Computed values

When CH3OH* decomposition to CH3O* and H* on the (111) face of iridium carrying 3.1 acetylacetonate groups per square nanometer (1.61 nm² cell, acac: acetylacetonate) is calculated with rev-vdW-DF2 (remark: this method missed its lab check on clean surfaces' barriers; the layer has a lower arrangement that the search missed; the layer rearranges into a higher form than its reference, and a lower one may exist; the search may have missed a lower arrangement of the layer; it binds differently on the clean surface; the clean surface's cell may differ in width), the coverage-induced shift of the transition-state energy from its clean-surface value, both relative to the gas phase is 0.47 eV.

We ran RPBE at r²SCAN's lattice on the complex formed by La incorporated on the Hf sublattice and H at an interstitial site in polar orthorhombic hafnium dioxide (Pca21, orthorhombic) (charge state -2, C1 symmetry) and found that its d_min(H–Hf) at the defect is 2.016 angstrom.

We ran PBEsol ΔSCF on r²SCAN+rVV10 geometries on a Si atom (in SiH3; bonded to 3 H, and to Si of the surface) of reacted Si2H6 (split into H5NSi (with NH2 from the slab, with no bond to the surface) and SiH3 (on Si)) on (2×1)-reconstructed Si(100) surface with one Si–NH2 and one Si–H per dimer, all Si–NH2 on the same side of the row (surface coverage 0.85 nm⁻²) (remark: its lab check passed, but had no case like this; other products may be lower) and found that its BE(Si 2p3/2) relative to E_vac of the surface prior to adsorption (single-line experimental calibration) is 104.22 eV and its Si 2p3/2 BE shift from the substrate signal is 0.83 eV.

When the complex formed by Be incorporated on the In sublattice and antisite P on the In sublattice in ZB indium(III) phosphide (charge -1, atom: Be with 4 P at 2.22 Å, part of the defect) is calculated with PBEsol ΔSCF on r²SCAN geometries (remark: such values missed their lab check, which had only other elements; one k-point can split like atoms by about 0.3 eV), the Be 1s BE shift referenced to the beryllium-on-indium defect with charge -1 is -0.18 eV.

When one Ta atom on free-standing monolayer h-BN with a single B vacancy, at 4% biaxial tension is calculated with RPBE on r²SCAN+rVV10 geometries (remark: not checked against measurements; assumes that the spin changes freely; leaving the opening costs more), the penetration barrier through the sheet from the landing site is 0.47 eV.

When the reaction O-H* + InMe3 → O-InMe2* + CH4 (first ligand exchange) on SiO2(0001) α-quartz surface bearing 9.7 geminal silanols/nm² (A = 1.44 nm² per surface cell) is calculated with HSE06-D3(BJ)//r²SCAN+rVV10 (remark: not checked against measurements), the binding energy before reaction (negative if bound) is -0.73 eV, the E_rxn (separated products vs. separated reactants) is -1.95 eV, the reaction energy from separated reactants to adsorbed products, before desorption is -2.12 eV and the desorption energy of the volatile product is 0.17 eV.

We ran r²SCAN on an Cl-containing N vacancy near the interface of a SiO2 layer on Si3N4 (1.1 angstroms inside the SiO2 (amorphous) from interface 1) (remark: one site in one model; the defect moves or rebonds away from this site; its rebonding leaves an atom further out short of a bond; not checked against measurements) and found that its defect passivation energy, Cl2 molecule reference, mid-gap Fermi level of amorphous Si3N4 (negative = energy released) is 0.26 eV and its ΔE of the reaction defect + HCl → passivated defect + 1/2 H2 at E_F = midgap of amorphous Si3N4 (ΔE < 0 exothermic) is 1.23 eV.

When the reaction O(surface) + 2 HCl(g) → 2 Cl(surface) + H2O(g) on initially bare amorphous Al2O3 surface after substitution of 2 Cl for each of 5.4 O atoms per nm² (surface area of 1.11 nm² per cell) is calculated with r²SCAN+rVV10 (remark: not checked against measurements; a rebuilt layer, which a real surface needn't reach; one patch of a glass that a learned potential made), the mean reaction energy between 2.7 nm⁻² and this coverage is -0.20 eV.

When a single Co adatom on Mo(110) with Ru in a quarter of its top layer is calculated with transition-state theory on RPBE with r²SCAN+rVV10's prefactor (remark: not checked against measurements; functionals disagree on its spin; the added element's arrangement is assumed), the hopping rate per path in the easiest direction at 25 °C is 8500 s⁻¹, the hopping rate per path in the easiest direction at 100 °C is 460000 s⁻¹, the hopping rate per path in the easiest direction at 250 °C is 4.3e+07 s⁻¹ and the hopping rate per path in the easiest direction at 400 °C is 5.3e+08 s⁻¹.

When a C atom (in C2H5; bonded to 2 H and C, and to Si of the surface; one of 2 alike) of reacted GaEt3 (split into C2H5Ga (on N) and 2 × C2H5 (on Si)) on clean β-Si3N4(0001) surface (surface coverage 0.67 nm⁻²) is calculated with HSE06 ΔSCF on r²SCAN+rVV10 geometries (remark: its lab check passed, but had no case like this; the surface is metastable, as it has a lower form; other products may be lower), the BE(C 1s) relative to E_vac of the surface prior to adsorption (single-line experimental calibration) is 289.15 eV.

When the complex formed by Mg incorporated on the Si sublattice and Ti incorporated on the Si sublattice in 4H-silicon carbide (on two quasi-cubic Si lattice sites, total spin moment 1 μB in the -1 charge state and 0 μB in the -2 charge state) is calculated with HISS (remark: from an extrapolated curve; such barriers missed their lab check, and real ones can be far lower), the classical activation energy for hole capture at charge -2, from the CC diagram is 0.58 eV.

We ran rev-vdW-DF2 on a stack of α-In2Se3-type Ga2Se3 (fourfold side down), α-In2Se3-type Ga2Se3 (fourfold side down) and α-In2Se3-type Ga2Se3 (fourfold side up) (bottom to top) in AbBcA BcCaB CbAaC stacking (sites lettered from the bottom, anions in capitals) (remark: not checked against measurements; rough, as the gap is nearly or fully closed; sensitive to the choice of valence shells) and found that its per-interface interlayer cohesive energy is 17.40 meV/Å^2.

When Cl_i defect in amorphous In-Ga oxide, cation ratio In:Ga = 1:5 (at a site where it rests at charge -1 as a chloride ion, with Cl bonded to Ga at 2.51 Å, Fermi level at the conduction band minimum, against ½Cl2) is calculated with DD-PBE0 (remark: a learned potential made the glass; not checked against measurements; one site in one model), the energy required to form the defect in charge state -1 is -2.12 eV.

We ran r²SCAN on an In atom (bonded to 6 O; 3.07 Å from the defect) at interstitial H (charge -1; as H on metal; nearest metals Ga at 1.6 Å, In at 2.0 Å, In at 3.1 Å, In at 3.3 Å and In at 3.4 Å) in amorphous phase of In-Ga-Zn-O with 4:1:1 cation stoichiometry (remark: such values missed their lab check, which had only other elements; a learned potential made the glass; usually not the lowest form at this charge; includes a lasting rearrangement of the glass) and found that its ¹¹⁵In nuclear quadrupole coupling constant (C_Q) is 160 MHz and its EFG asymmetry parameter η is 0.54.

When gaseous YO(OH) (name: hydroxooxoyttrium) is calculated with binary-encounter-Bethe (BEB) theory on G0W0 levels//ωB97X-D3(BJ) (remark: not checked against measurements), the total electron impact ionisation cross-section at 10 eV is 0.395 Å², the total electron impact ionisation cross-section at 12 eV is 1.35 Å², the total electron impact ionisation cross-section at 15 eV is 2.80 Å², the total electron impact ionisation cross-section at 20 eV is 4.79 Å², the total electron impact ionisation cross-section at 30 eV is 7.18 Å² and the total electron impact ionisation cross-section at 50 eV is 9.35 Å².

We ran transition-state theory on r²SCAN+rVV10 on the reaction As-As + HCl → As-Cl + H-As of one molecule with one As-As bond in amorphous As2Se3 (at one 2.53 Å bond picked for a low product, with the attacked As bonded to 2 Se and 1 As, and the leaving As to 1 Se and 2 As at angles of 85° and 95° to the bond) (remark: not checked against measurements; a learned potential made the glass; no tunnelling or back reaction) and found that its log₁₀ A (pre-exponential factor A in s⁻¹, with zero-point correction, 900 °C) is 13.7.